Calculated properties

HSE06 on r2SCAN geometries predicts that an O atom (bonded to 2 In and 2 Zn; 3.31 Å from the defect) at interstitial H (charge +1; as a hydroxyl; nearest metals Zn at 2.4 Å, In at 2.5 Å, Zn at 2.8 Å, Zn at 2.9 Å and Ga at 3.2 Å) in amorphous InGaZnO4 of low density (4.75 g/cm³) (remark: such values missed their lab check; a learned potential made the glass; includes a lasting rearrangement of the glass) has a ¹⁷O quadrupolar coupling constant C_Q of -2.92 MHz.